Calculated properties

CoTi$_2$ [I4/mmm] was studied in DFT-PBE, where its mass density equals 5.96 g/cm^3, its decomposition energy (negative if stable) equals -21 meV per atom, its cohesive energy E$_c$ equals 5.49 eV per atom and its DOS(E$_F$) equals 0.84 per eV per atom.
Within r2SCAN+rVV10, Te$_4$Se$_5$ [P1] is found to have a mass density of 5.59 g/cm^3, a decomposition energy (negative if stable) of 8 meV per atom and a cohesive energy E$_c$ of 2.60 eV per atom.
Cs2NiO2(O2) [C2/c] was studied in r2SCAN+U, where its mass density equals 4.10 g/cm^3.
CuOHF [Pc] was studied in DFT-r2SCAN, where its mass density equals 4.59 g/cm^3 and its cohesive energy E$_c$ equals 3.77 eV per atom.
Within DFT-PBE, Zr$_3$Si$_2$OS$_3$ [P4/nmm] is found to have a mass density of 5.07 g/cm^3, a decomposition energy (negative if stable) of 17 meV per atom, a cohesive energy E$_c$ of 6.09 eV per atom and a DOS(E$_F$) of 0.13 per eV per atom.
Within DFT-r2SCAN, monoclinic Bi$_{2}$AlO$_{2}$F$_{5}$ [C2/m] is found to have a mass density of 6.34 g/cm^3, a decomposition energy (negative if stable) of 59 meV per atom and a cohesive energy E$_c$ of 4.48 eV per atom.
Si(NH3)H4 [R3m] was studied in r2SCAN+rVV10, where its mass density equals 0.90 g/cm^3, its decomposition energy (negative if stable) equals 118 meV per atom and its cohesive energy E$_c$ equals 3.03 eV per atom.
Eu2IrGa [Amm2] was studied in DFT-r2SCAN, where its mass density equals 9.25 g/cm^3, its cohesive energy E$_c$ equals 4.15 eV per atom and its DOS(E$_F$) equals 0.87 per eV per atom.